Computed values

Task: estimate the HSE06 hybrid DFT result for Fe2S3 (R-3).
Answer: density of states within about 0.2 eV of the Fermi level 0.025 states/eV per atom, spin polarisation near the Fermi level 85.79 % and largest spin moment on one atom 1.155 μB

Task: estimate the r2SCAN meta-GGA result for CoY$_{3}$Te (P2$_{1}$/m, No. 11) (under +3% shear between [010] and [100]).
Answer: density of states within about 0.2 eV of the Fermi level 0.638 states/eV per atom, energy relative to the unstrained cell 2.659 meV/atom and shear stress 1.080 GPa

Task: estimate the r2SCAN meta-GGA result for PdAu2In4 (R-3m).
Answer: density of states within about 0.2 eV of the Fermi level 0.364 states/eV per atom

Task: estimate the DFT (PBEsol) result for NiPd$_{3}$Fe$_{3}$Mn (Pmm2, No. 25) (8 GPa).
Answer: density of states within about 0.2 eV of the Fermi level 0.727 states/eV per atom, spin polarisation near the Fermi level -44.37 % and largest spin moment on one atom 3.300 μB

Q: What does HSE06 hybrid DFT give for Cr$_{3}$V$_{3}$Sb$_{2}$ (R32, No. 155) (remark: doubtful: the average over energy may be far from the value at the Fermi level itself, and can even change the other way)?
A: The density of states within about 0.2 eV of the Fermi level is 0.487 states/eV per atom.

Task: estimate the DFT (PBEsol) result for SnMn$_{3}$ (Pm$\bar{3}$n, No. 223) (remark: not the ground state).
Answer: density of states within about 0.2 eV of the Fermi level 1.542 states/eV per atom, spin polarisation near the Fermi level 58.78 %, largest spin moment on one atom 1.531 μB and energy relative to the P63/mmc structure 134.8 meV/atom
Experiment gives SnMn3 (phase not stated) an ordered moment of 3 μB (for Mn, approximate, non-collinear 120 degree order).

Task: estimate the WC result for Ag$_{3}$Pt (P6$_{3}$/mmc, No. 194) (input structure: Cmcm, No. 63).
Answer: density of states within about 0.2 eV of the Fermi level 0.301 states/eV per atom

Q: What does DFT (PBEsol) give for V$_{2}$Cu$_{2}$Se$_{3}$S$_{3}$ (Pm, No. 6)?
A: The density of states within about 0.2 eV of the Fermi level is 0.570 states/eV per atom.

Task: estimate the AM05 result for Zn$_{3}$CoBa (Pm$\bar{3}$m, No. 221).
Answer: density of states within about 0.2 eV of the Fermi level 0.498 states/eV per atom

Q: What does r2SCAN meta-GGA give for RuCo2CuAl4 (I4/mmm) (-0.75% biaxial strain in the (001) plane)?
A: The density of states within about 0.2 eV of the Fermi level is 0.276 states/eV per atom, the energy relative to the unstrained cell is 0.981 meV/atom and the mean in-plane stress, positive in tension is -1.998 GPa.

Task: estimate the r2SCAN meta-GGA result for Pd$_{3}$ScCd$_{2}$ (P4/mmm, No. 123) (same cell size and shape as Mg$_{2}$ScPd$_{3}$).
Answer: density of states within about 0.2 eV of the Fermi level 0.389 states/eV per atom, shear modulus (Hill average) 25.56 GPa, Young's modulus (Hill average) 72.63 GPa, elastic constant C11 169.7 GPa, elastic constant C12 149.1 GPa and elastic constant C13 154.8 GPa

Q: What does MS2 give for Cu$_{2}$PtY$_{3}$Mg$_{3}$ (P$\bar{6}$2m, No. 189)?
A: The density of states within about 0.2 eV of the Fermi level is 0.996 states/eV per atom.

Q: What does BLYP give for Lu2AuCu (Pmc21)?
A: The density of states within about 0.2 eV of the Fermi level is 0.772 states/eV per atom.

Task: estimate the r2SCAN meta-GGA result for MnCo2Zn3 (Cmmm).
Answer: density of states within about 0.2 eV of the Fermi level 0.484 states/eV per atom, spin polarisation near the Fermi level -50.01 % and largest spin moment on one atom 3.452 μB

Task: estimate the r2SCAN meta-GGA result for Zn$_{2}$CuCdSe$_{4}$ (I$\bar{4}$2m, No. 121).
Answer: density of states within about 0.2 eV of the Fermi level 0.601 states/eV per atom

Q: What does vdW-DF-C09 give for Sr4AuZn3 (Pmm2) (-1% biaxial strain in the (001) plane)?
A: The density of states within about 0.2 eV of the Fermi level is 0.729 states/eV per atom, the energy relative to the unstrained cell is 0.983 meV/atom and the mean in-plane stress, positive in tension is -0.608 GPa.

Q: What does rVV10 give for Cu$_{2}$S$_{3}$ (R$\bar{3}$m, No. 166)?
A: The density of states within about 0.2 eV of the Fermi level is 0.668 states/eV per atom.

Task: estimate the DFT (PBEsol) result for FeW$_{2}$B$_{2}$ (P4/mbm, No. 127).
Answer: density of states within about 0.2 eV of the Fermi level 0.501 states/eV per atom, spin polarisation near the Fermi level -43.47 %, largest spin moment on one atom 1.512 μB and orbital moment of the most magnetic element 0.106 μB

Task: estimate the rVV10 result for SnSTe (P2/m, No. 10).
Answer: density of states within about 0.2 eV of the Fermi level 0.288 states/eV per atom

Q: What does SCAN+rVV10 give for Cu$_{2}$NiCo$_{3}$ (P4mm, No. 99) ((001) biaxial strain, ε = +0.5%)?
A: The density of states within about 0.2 eV of the Fermi level is 0.626 states/eV per atom, the spin polarisation near the Fermi level is -55.15 % and the largest spin moment on one atom is 1.894 μB.

Task: estimate the LDA (VWN)+SOC result for Cu$_{5}$Al (P2/m, No. 10).
Answer: density of states within about 0.2 eV of the Fermi level 0.277 states/eV per atom

Q: What does DFT (PBEsol) give for Pd$_{6}$Si (P4/mmm, No. 123) (same cell size and shape as Au$_{6}$Si)?
A: The density of states within about 0.2 eV of the Fermi level is 0.769 states/eV per atom, the shear modulus (Hill average) is 30.50 GPa, the Young's modulus (Hill average) is 80.69 GPa, the elastic constant C11 is 109.5 GPa, the elastic constant C12 is 55.81 GPa and the elastic constant C13 is 57.45 GPa.

Q: What does HSE06 hybrid DFT give for Bi$_{5}$InSr$_{2}$ (Cmmm, No. 65) (under +6.75% shear between [100] and [010]) (remark: doubtful)?
A: The density of states within about 0.2 eV of the Fermi level is 0.453 states/eV per atom and the energy relative to the unstrained cell is 13.20 meV/atom.

Task: estimate the HSE06 hybrid DFT result for Ni$_{3}$Fe$_{7}$ (C2/m, No. 12).
Answer: density of states within about 0.2 eV of the Fermi level 0.364 states/eV per atom, spin polarisation near the Fermi level -40.29 % and largest spin moment on one atom 3.177 μB

Task: estimate the DFT (PBEsol) result for Pd2PtAl2 (C2).
Answer: density of states within about 0.2 eV of the Fermi level 0.209 states/eV per atom

Task: estimate the rev-vdW-DF2 result for Ge$_{2}$MnTe$_{4}$ (R$\bar{3}$m, No. 166).
Answer: density of states within about 0.2 eV of the Fermi level 0.550 states/eV per atom, spin polarisation near the Fermi level 10.96 % and largest spin moment on one atom 3.171 μB

Task: estimate the DFT (PBEsol) result for Ga$_{2}$In$_{2}$YP$_{5}$ (Immm, No. 71).
Answer: density of states within about 0.2 eV of the Fermi level 0.479 states/eV per atom

Q: What does DFT (PBEsol) give for FeCoPtNi (Pmmm) (+0.5% uniaxial strain along [010])?
A: The density of states within about 0.2 eV of the Fermi level is 0.756 states/eV per atom, the mean Fermi velocity is 3.602 10⁵ m/s, the spin polarisation near the Fermi level is -39.14 %, the largest spin moment on one atom is 2.849 μB, the energy relative to the unstrained cell is 0.152 meV/atom and the uniaxial stress, positive in tension is 0.893 GPa.

Q: What does PBEsol+SOC give for PtAu (R-3m)?
A: The density of states within about 0.2 eV of the Fermi level is 0.569 states/eV per atom.

Task: estimate the DFT-LDA result for Sn$_{2}$NbSe$_{2}$S$_{4}$ (C2/m, No. 12).
Answer: density of states within about 0.2 eV of the Fermi level 0.275 states/eV per atom

Task: estimate the rVV10 result for Cr$_{3}$Ta$_{5}$ (P4/mmm, No. 123).
Answer: density of states within about 0.2 eV of the Fermi level 1.167 states/eV per atom

Q: What does DFT (PBEsol) give for NiCu$_{2}$ (Cmcm, No. 63)?
A: The density of states within about 0.2 eV of the Fermi level is 0.537 states/eV per atom, the shear modulus (Hill average) is 73.22 GPa, the Young's modulus (Hill average) is 194.6 GPa, the Poisson's ratio (Hill average) is 0.329, the longitudinal speed of sound in a polycrystal is 5.528 km/s and the transverse speed of sound in a polycrystal is 2.790 km/s.